Computed values

Formula & Space group & Method & Result \\
\hline
monoclinic Sc-Pd-Au compound Sc$_2$Pd$_5$Au$_5$ & C2/m & DFT-r2SCAN & Sc 3d partial density of states at the Fermi level per eV per Sc atom 0.38; Pd 4d partial density of states at the Fermi level per eV per Pd atom 0.16; Au 5d partial density of states at the Fermi level per eV per Au atom 0.070 \\
FrHgF5 & Imma & DFT-r2SCAN & Hg 5d partial density of states at the Fermi level per eV per Hg atom 0.82; F 2p partial density of states at the Fermi level per eV per F atom 0.40 \\
tetragonal V-Fe-Zn compound V$_2$Fe$_3$Zn & P4/mmm & DFT-r2SCAN & V 3d partial density of states at the Fermi level per eV per V atom 0.49; Fe 3d partial density of states at the Fermi level per eV per Fe atom 0.80; Zn 3d partial density of states at the Fermi level per eV per Zn atom 0.019 \\
monoclinic Y-Mg-Ni compound YMgNi & C2/m & DFT-r2SCAN & Y 4d partial density of states at the Fermi level per eV per Y atom 0.94; Ni 3d partial density of states at the Fermi level per eV per Ni atom 0.45 \\
Zn2In2Bi & P4/mbm & DFT-r2SCAN & Zn 3d partial density of states at the Fermi level per eV per Zn atom 0.007; In 5s partial density of states at the Fermi level per eV per In atom 0.13; In 5p partial density of states at the Fermi level per eV per In atom 0.32; Bi 6s partial density of states at the Fermi level per eV per Bi atom 0.031; Bi 6p partial density of states at the Fermi level per eV per Bi atom 0.48 \\
Mg2TiAu3 & P4/mmm & DFT-r2SCAN & Ti 3d partial density of states at the Fermi level per eV per Ti atom 1.35; Au 5d partial density of states at the Fermi level per eV per Au atom 0.073 \\
tetragonal Ta-V-Sn compound TaV$_2$Sn & P4/mmm & DFT-r2SCAN & Ta 5d partial density of states at the Fermi level per eV per Ta atom 0.47; V 3d partial density of states at the Fermi level per eV per V atom 1.09; Sn 5s partial density of states at the Fermi level per eV per Sn atom 0.008; Sn 5p partial density of states at the Fermi level per eV per Sn atom 0.082 \\
Y2Ni6SiB & R-3m & DFT-r2SCAN & Y 4d partial density of states at the Fermi level per eV per Y atom 0.48; Ni 3d partial density of states at the Fermi level per eV per Ni atom 0.74; Si 3p partial density of states at the Fermi level per eV per Si atom 0.79; B 2p partial density of states at the Fermi level per eV per B atom 0.19 \\
hexagonal praseodymium zinc germanide Pr$_2$Zn$_6$Ge$_3$ & P-62m & DFT-r2SCAN & Pr 5d partial density of states at the Fermi level per eV per Pr atom 0.28; Zn 3d partial density of states at the Fermi level per eV per Zn atom 0.003; Ge 4s partial density of states at the Fermi level per eV per Ge atom 0.010; Ge 4p partial density of states at the Fermi level per eV per Ge atom 0.060 \\
monoclinic Au-In-Sn compound Au$_6$In$_2$Sn & C2/m & DFT-r2SCAN & Au 5d partial density of states at the Fermi level per eV per Au atom 0.075; In 5s partial density of states at the Fermi level per eV per In atom 0.11; In 5p partial density of states at the Fermi level per eV per In atom 0.37; Sn 5s partial density of states at the Fermi level per eV per Sn atom 0.11; Sn 5p partial density of states at the Fermi level per eV per Sn atom 0.35 \\
hexagonal scandium manganese aluminum silicide Sc$_3$Mn$_3$Al$_7$Si$_5$ & P6$_3$/mmc & DFT-r2SCAN & Sc 3d partial density of states at the Fermi level per eV per Sc atom 0.18; Mn 3d partial density of states at the Fermi level per eV per Mn atom 0.30; Al 3p partial density of states at the Fermi level per eV per Al atom 0.083; Si 3p partial density of states at the Fermi level per eV per Si atom 0.041 \\
TaVRuAl & F-43m & DFT-r2SCAN & Ta 5d partial density of states at the Fermi level per eV per Ta atom 0.054; V 3d partial density of states at the Fermi level per eV per V atom 0.054; Ru 4d partial density of states at the Fermi level per eV per Ru atom 0.013; Al 3p partial density of states at the Fermi level per eV per Al atom 0.007 \\
tetragonal La$_5$CTe$_4$ & I4 & r²SCAN+rVV10 & La 5d partial density of states at the Fermi level per eV per La atom 0.97; La 4f partial density of states at the Fermi level per eV per La atom 0.13; C 2p partial density of states at the Fermi level per eV per C atom 0.11; Te 5s partial density of states at the Fermi level per eV per Te atom 0.008; Te 5p partial density of states at the Fermi level per eV per Te atom 0.076 \\
rhombohedral chromium tin oxide CrSnO$_2$ & R-3m & r²SCAN+U & Cr 3d partial density of states at the Fermi level per eV per Cr atom 0.022; Sn 5s partial density of states at the Fermi level per eV per Sn atom 0.12; Sn 5p partial density of states at the Fermi level per eV per Sn atom 0.18; O 2p partial density of states at the Fermi level per eV per O atom 0.023 \\
monoclinic gallium aluminum oxide Ga$_2$Al$_3$O$_8$ & C2/m & DFT-r2SCAN & Ga 4s partial density of states at the Fermi level per eV per Ga atom 0.001; Ga 4p partial density of states at the Fermi level per eV per Ga atom 0.009; Al 3p partial density of states at the Fermi level per eV per Al atom 0.003; O 2p partial density of states at the Fermi level per eV per O atom 0.39 \\
EuMnOTe2 & C2/m & DFT-r2SCAN & Eu 5d partial density of states at the Fermi level per eV per Eu atom 0.075; Eu 4f partial density of states at the Fermi level per eV per Eu atom 2.97; Mn 3d partial density of states at the Fermi level per eV per Mn atom 0.17; O 2p partial density of states at the Fermi level per eV per O atom 0.17; Te 5s partial density of states at the Fermi level per eV per Te atom 0.015; Te 5p partial density of states at the Fermi level per eV per Te atom 0.44 \\
rhombohedral Mg-Pt-Cu compound Mg$_2$PtCu$_3$ & R-3m & DFT-r2SCAN & Pt 5d partial density of states at the Fermi level per eV per Pt atom 0.11; Cu 3d partial density of states at the Fermi level per eV per Cu atom 0.079 \\
orthorhombic Ag-Au-Al compound AgAu$_4$Al & Cmmm & DFT-r2SCAN & Ag 4d partial density of states at the Fermi level per eV per Ag atom 0.046; Au 5d partial density of states at the Fermi level per eV per Au atom 0.083; Al 3p partial density of states at the Fermi level per eV per Al atom 0.45 \\
tetragonal Sc-Rh-In compound Sc$_4$RhIn$_3$ & P4/mmm & DFT-r2SCAN & Sc 3d partial density of states at the Fermi level per eV per Sc atom 0.72; Rh 4d partial density of states at the Fermi level per eV per Rh atom 0.51; In 5s partial density of states at the Fermi level per eV per In atom 0.020; In 5p partial density of states at the Fermi level per eV per In atom 0.22 \\
tetragonal Mg-Cu compound MgCu$_3$ & I4/mmm & DFT-r2SCAN & Cu 3d partial density of states at the Fermi level per eV per Cu atom 0.079 \\
orthorhombic calcium yttrium manganese oxide CaYMn$_2$O$_6$ & Pmn2$_1$ & r²SCAN+U & Ca 3d partial density of states at the Fermi level per eV per Ca atom 0.007; Y 4d partial density of states at the Fermi level per eV per Y atom 0.016; Mn 3d partial density of states at the Fermi level per eV per Mn atom 0.38; O 2p partial density of states at the Fermi level per eV per O atom 0.092 \\
monoclinic Sr-Mg-Pt compound Sr$_3$Mg$_7$Pt$_4$ & C2/m & DFT-r2SCAN & Sr 4d partial density of states at the Fermi level per eV per Sr atom 0.54; Pt 5d partial density of states at the Fermi level per eV per Pt atom 0.15 \\
trigonal La-Y-Pt compound LaY$_3$Pt$_8$ & P3m1 & DFT-r2SCAN & La 5d partial density of states at the Fermi level per eV per La atom 0.45; La 4f partial density of states at the Fermi level per eV per La atom 0.065; Y 4d partial density of states at the Fermi level per eV per Y atom 0.45; Pt 5d partial density of states at the Fermi level per eV per Pt atom 0.33 \\
orthorhombic sodium thallium cadmium fluoride Na$_2$TlCdF$_8$ & Pmmm & DFT-r2SCAN & Tl 6s partial density of states at the Fermi level per eV per Tl atom 0.001; Tl 6p partial density of states at the Fermi level per eV per Tl atom 0.006; Cd 4d partial density of states at the Fermi level per eV per Cd atom 0.39; F 2p partial density of states at the Fermi level per eV per F atom 0.76 \\